[PBEsol] BaSrGe4Sb4 [No. 10]: heat of formation = -0.3 eV/atom
[r2SCAN] ScRhAu2 [I4/mmm]: lattice parameter a = 3.919 Å, unit-cell parameter c = 8.665 Å, mass per unit volume = 13.52 g/cc, avg. NN distance rNN = 2.771 Å, closest atom–atom distance = 2.771 Å
[HSE06] monoclinic InTaO4, Y-for-In substitution, sublattice concentration 1/4 (remark: doubtful: it includes the strain energy of another functional's geometry): substitution energy E_sub = -5.5 eV
[r2SCAN] (11-20)-oriented HfTaNb surface [No. 156], 4.7 Å thick film: WF = 4.4 eV
[LDA] Al5P2As2Sb [R3m], (11-20) surface, 8.0 Å film (remark: doubtful: it includes the strain energy of another functional's geometry): surface energy per unit area = 0.8 J m-2
[HSE06] (1 1 0)-oriented CuTeSe surface [No. 198], 8.9 Å thick film (remark: doubtful: it includes the strain energy of another functional's geometry): surface energy per unit area = 0.2 J m-2
[r2SCAN+rVV10] Sn3Ge5Se5Te3 [No. 6], neutral Sn monovacancy (next to 2 Se and 1 Te), 32-site supercell: theoretical widest band gap in the vicinity of the Fermi level = 0.816 eV, theoretical ε(lowest unoccupied) − ε(highest occupied) = 0.000 eV
[PET-MAD-S 1.6 (machine-learned potential)] Ga6AlSn [P4/mmm], neutral Ga-on-Sn antisite, 32-atom cell, from the pure elements (remark: doubtful: it relaxed to a cell whose proportions differ from the given one's by over 8%): formation energy = -0.3 eV